* Si/Ti-terminated (131) surface of C54-type TiSi2 containing one W-on-Ti point defect 0.6 Å deep, lattice parameters a < b < c: rev-vdW-DF2 (remark: this method missed its lab check on pure metals) substitution energy (W taken from solid W, Ti returned to solid Ti) 0.61 eV, segregation energy (from the like site 4.6 Å deep, negative if this site is favored) -0.02 eV
* Sc-doped wurtzite AlN with Sc on 41.7% of cation sites, uniform switching path through layered-hexagonal, (0001) film, ε_biax = 0%, one quasirandom Al28Sc20N48 cell: r2SCAN (remark: not checked against measurements) switching barrier 187.9 meV per formula unit, energy of the reversed state relative to the start, with the dopants left in place -2.5 meV per formula unit
* ZnInGaO4 (indium gallium zinc oxide) (space group R3m, #160), substitutional magnesium impurity at the indium site (Mg_In), orientationally averaged, ordered configuration, 1×10²⁰ cm⁻³ defects in the +1 charge state, without scattering by free carriers: r2SCAN + T-matrix and Boltzmann transport (remark: this method missed its lab check on dopants that give free carriers; the defect's scattering is probably a little low; the real, disordered material conducts heat much less well) lattice thermal conductivity at 300 K (free paths limited by boundaries to 20 nm) 4.73 W/(m K), lattice thermal conductivity at 300 K (free paths limited by boundaries to 100 nm) 7.67 W/(m K), lattice thermal conductivity at 300 K (free paths limited by boundaries to 1000 nm) 12.6 W/(m K)
* single Ru adatom on the W(110) surface alloy with 25 at.% Cu in the outermost layer: PBEsol (remark: not checked against measurements; the added element's arrangement is assumed) hopping diffusion barrier in the easiest direction 1.219 eV, barrier for exchange with a surface atom 1.065 eV
* SiO2(101) (α-cristobalite) with a trimethylsilyl (TMS) coverage of 2.4 nm⁻², bound through O, and an OH coverage of 2.4 nm⁻², etch step (*O)Si(CH3)3 + HCl(g) → (*O)SiCl(CH3)2 + CH4(g) (HCl replacing CH3), in-plane supercell area: 1.63 nm2: transition-state theory on HSE06-D3(BJ)//r2SCAN+rVV10 (remark: r2SCAN+rVV10 missed its lab check on barriers) log10 of the rate of crossing the barrier in s⁻¹ (from the gas at 1 Torr, per free site, 25 °C) -21.5, log10 of the rate of crossing the barrier in s⁻¹ (from the gas at 1 Torr, per free site, 250 °C) -11.3, log10 of the rate of crossing the barrier in s⁻¹ (from the gas at 1 Torr, per free site, 600 °C) -5.8, log10 of the rate constant of crossing the barrier in s⁻¹ (from the adsorbed state, 25 °C) -19.1, log10 of the rate constant of crossing the barrier in s⁻¹ (from the adsorbed state, 250 °C) -5.7, log10 of the rate constant of crossing the barrier in s⁻¹ (from the adsorbed state, 600 °C) 1.3
* formation of RuH(NH2)Cl2(CO)2 from RuCl2(CO)2 and NH3 by gas-phase oxidative addition: PBE0-D3(BJ)//ωB97X-D3(BJ) (remark: the same calculation in ωB97M-V missed its lab check on transition metals' reaction enthalpies) reaction enthalpy at 298 K 62.9 kJ/mol
* GaF3(01-12) (5-fold-coordinated site), ligand transfer F* + BCl3 → Cl* + BFCl2, which hands Cl to a top Ga atom (originally bonded to 5 F), in-plane supercell area: 2.01 nm2: rev-vdW-DF2//r2SCAN+rVV10 (remark: not checked against measurements) adsorption energy before reaction (negative if bound) -0.85 eV, reaction energy (from the separated reactants to the adsorbed products, before desorption) -0.78 eV
* NH3* on mixed Ru/Si-terminated RuSi(110) (CsCl structure): rev-vdW-DF2 zero-point energy change on adsorption 0.11 eV, net Bader charge on the adsorbate 0.14 e, work function change on adsorption (one adsorbate per 0.97 nm²) -0.95 eV, highest harmonic wavenumber of the adsorbate 3447 cm-1
* ordered Hf0.5Zr0.5O2 (space group Pc, #7), vacancy-tungsten pair (V_Hf–W_Hf), -2 charge state, polar o-phase, Hf and Zr ordered on alternate (001) planes: r2SCAN (remark: such values missed their lab check) initial-state O 1s binding-energy shift from the perfect crystal (mean over 2 atoms 3.1 Å from the defect's centre) -0.82 eV, initial-state O 1s binding-energy shift from the perfect crystal (one atom 3.2 Å from the defect's centre) 0.26 eV, initial-state O 1s binding-energy shift from the perfect crystal (one atom 3.7 Å from the defect's centre) 0.65 eV, initial-state O 1s binding-energy shift from the perfect crystal (one atom 3.9 Å from the defect's centre, the lower in value of 2 sorts there) -0.97 eV, initial-state O 1s binding-energy shift from the perfect crystal (one atom 3.9 Å from the defect's centre, the higher in value of 2 sorts there) 0.02 eV, initial-state O 1s binding-energy shift from the perfect crystal (one atom 4.0 Å from the defect's centre) -0.30 eV
* gas-phase dissociative ionization e⁻ + GeCl2(OMe2) → GeCl(OMe2) + Cl⁺ + 2 e⁻: ωB97M-V//ωB97X-D3(BJ) (remark: not checked against measurements) thermochemical threshold energy at 0 K 17.14 eV
* Ta–Os pair (neutral atoms, isolated), projectile: Ta, target: Os at rest, energy: lab frame, scattering: classical, potential: repulsive part, state: lowest found: scalar-relativistic r2SCAN (remark: not checked against measurements) nuclear stopping cross section (at 195 eV) 483 eV Å², nuclear stopping cross section (at 585 eV) 1010 eV Å², nuclear stopping cross section (at 1951 eV) 2080 eV Å², nuclear stopping cross section (at 5854 eV) 3710 eV Å²
* an isolated pair of neutral Cl and Cs atoms, lowest electronic state found, head-on collision, by centre-of-mass energy: scalar-relativistic r2SCAN (remark: not checked against measurements) distance of closest approach (at 1000 eV) 0.593 Å, distance of closest approach (at 3000 eV) 0.4005 Å